Computed values

According to rev-vdW-DF2, the reaction RuH(PF3)3* → RuH(PF3)2* + PF3* on Ru(0001) (remark: this method missed its lab check; an earlier saddle may be higher) has a forward activation barrier from the adsorbed reactant of 0.40 eV. According to r2SCAN+rVV10//rev-vdW-DF2, the reaction MoO2F2* → MoOF2* + O* on Mo(111) (remark: the same calculation in rev-vdW-DF2 missed its lab check) has a forward activation barrier from the adsorbed reactant of 0.80 eV and a transition-state energy referenced to the vapor-phase reactant of -5.41 eV.